| formula | space group | method | ΔHf [eV/atom] |
|---|---|---|---|
| I₄BrF₃ | Imm2 | HSE06+D3(BJ) | -0.80 |
| Ca₂Rb₂PAs | P4mm | PET-OMat-S (machine-learned potential) | -0.81 |
| NbReB₂ | Amm2 | r²SCAN | -0.51 |
| CuZnHf₂ | P4/mmm | GGA-PBEsol | -0.14 |